hexagonal MoN$_2$ in P$\bar{6}$m2, hexagonal, (0001) plane strained biaxially by +2.25% / HSE / theoretical band gap: 1.1 eV